| crystal | space group | method | shear modulus μ [GPa] | elastic modulus [GPa] |
|---|---|---|---|---|
| YInSe<sub>2</sub> | R-3m, no. 166 | r²SCAN+rVV10 | 25 | 63 |
| Cs<sub>2</sub>AgScF<sub>6</sub> | Fm-3m, no. 225 | r2SCAN | 15 | 41 |